Computed values

We ran r2SCAN+rVV10 on HfCl4 adsorbed on a free monolayer of MoSe2 (coverage 0.66 per nm², intact) and found that its E_def(surface) is 0.00 eV, its adsorbate deformation energy is 0.01 eV, its interaction term of the adsorption energy, with adsorbate and surface in their deformed geometries is -0.46 eV, its nonlocal dispersion contribution to the adsorption energy is -0.34 eV, its change in zero-point vibrational energy on adsorption is 0.01 eV and its ω_max of the adsorbate (harmonic) is 396 1/cm.
When hexafluoroacetylacetone (enol) adsorbed on bare rutile SnO2(110) (coverage 0.78 per nm², intact) is calculated with r2SCAN+rVV10 (remark: at best metastable, as a reacted form is lower in r2SCAN+rVV10), the E_def(surface) is 1.15 eV, the adsorbate deformation energy is 2.90 eV, the interaction term of the adsorption energy, with adsorbate and surface in their deformed geometries is -6.52 eV and the nonlocal dispersion contribution to the adsorption energy is -0.72 eV.
When EtSH adsorbed on bare Cu(111) (coverage 1.14 per nm², intact) is calculated with r2SCAN+rVV10, the E_def(surface) is 0.06 eV, the adsorbate deformation energy is 0.04 eV, the interaction term of the adsorption energy, with adsorbate and surface in their deformed geometries is -1.03 eV and the nonlocal dispersion contribution to the adsorption energy is -0.34 eV.
We ran r2SCAN+rVV10 on Al(OEt)3 adsorbed on α-cristobalite SiO2(101) with 4.9 single silanols per nm² (coverage 0.61 per nm², intact) and found that its E_def(surface) is 0.38 eV, its adsorbate deformation energy is 0.54 eV, its interaction term of the adsorption energy, with adsorbate and surface in their deformed geometries is -3.07 eV and its nonlocal dispersion contribution to the adsorption energy is -0.48 eV.
When F adsorbed on Si(100)-(2×1):H, one H per dimer atom (coverage 0.85 per nm²) is calculated with r2SCAN+rVV10 (remark: a bond of the surface opens), the E_def(surface) is 2.07 eV, the interaction term of the adsorption energy, with adsorbate and surface in their deformed geometries is -5.83 eV, the nonlocal dispersion contribution to the adsorption energy is -0.06 eV, the change in zero-point vibrational energy on adsorption is 0.06 eV and the ω_max of the adsorbate (harmonic) is 805 1/cm.
We ran r2SCAN+rVV10 on BuSH adsorbed on β-Si3N4(0001) with 6.0 F and 6.0 NH per nm² (coverage 0.67 per nm², intact) and found that its E_def(surface) is 0.02 eV, its adsorbate deformation energy is 0.01 eV, its interaction term of the adsorption energy, with adsorbate and surface in their deformed geometries is -0.59 eV and its nonlocal dispersion contribution to the adsorption energy is -0.32 eV.
We ran r2SCAN+rVV10 on W(CO)6 adsorbate on a hydroxylated monoclinic HfO2(-111) surface with terminal and bridging OH coverages of 2.3 and 2.3 per nm², respectively (coverage 0.76 per nm², intact) (remark: a bond of the surface opens) and found that its E_def(surface) is 2.14 eV, its adsorbate deformation energy is 2.05 eV, its interaction term of the adsorption energy, with adsorbate and surface in their deformed geometries is -5.45 eV and its nonlocal dispersion contribution to the adsorption energy is -0.70 eV.
When AlMe2Cl adsorbed on bare tetragonal SrTiO3(001), SrO-ended (coverage 0.83 per nm², intact) is calculated with r2SCAN+rVV10 (remark: the real surface's reconstruction is left out), the E_def(surface) is 0.52 eV, the adsorbate deformation energy is 0.81 eV, the interaction term of the adsorption energy, with adsorbate and surface in their deformed geometries is -5.00 eV and the nonlocal dispersion contribution to the adsorption energy is -0.36 eV.
We ran r2SCAN+rVV10 on TiCp(NMe2)3 adsorbed on hydroxylated α-Al2O3(0001), with 15.3 bridging OH per nm² (coverage 0.73 per nm², intact) and found that its E_def(surface) is 0.03 eV, its adsorbate deformation energy is 0.14 eV, its interaction term of the adsorption energy, with adsorbate and surface in their deformed geometries is -1.19 eV and its nonlocal dispersion contribution to the adsorption energy is -0.71 eV.
We ran r2SCAN+rVV10 on SiH4 adsorbed on Ru(0001) precovered with 1 ML H in fcc hollows (coverage 0.99 per nm², intact) and found that its E_def(surface) is 0.00 eV, its adsorbate deformation energy is 0.00 eV, its interaction term of the adsorption energy, with adsorbate and surface in their deformed geometries is -0.22 eV, its nonlocal dispersion contribution to the adsorption energy is -0.16 eV, its change in zero-point vibrational energy on adsorption is 0.02 eV and its ω_max of the adsorbate (harmonic) is 2234 1/cm.
We ran r2SCAN+rVV10 on GaCl3 adsorbed on bare Rh(111) (coverage 1.01 per nm², intact) (remark: at best metastable, as a reacted form is lower in r2SCAN+rVV10) and found that its E_def(surface) is 0.09 eV, its adsorbate deformation energy is 1.97 eV, its interaction term of the adsorption energy, with adsorbate and surface in their deformed geometries is -4.84 eV, its nonlocal dispersion contribution to the adsorption energy is -0.56 eV, its change in zero-point vibrational energy on adsorption is 0.01 eV and its ω_max of the adsorbate (harmonic) is 412 1/cm.
We ran r2SCAN+rVV10 on pyridine adsorbed on bare bixbyite Y2O3(111) (coverage 0.52 per nm², intact) and found that its E_def(surface) is 0.11 eV, its adsorbate deformation energy is 0.02 eV, its interaction term of the adsorption energy, with adsorbate and surface in their deformed geometries is -1.55 eV and its nonlocal dispersion contribution to the adsorption energy is -0.39 eV.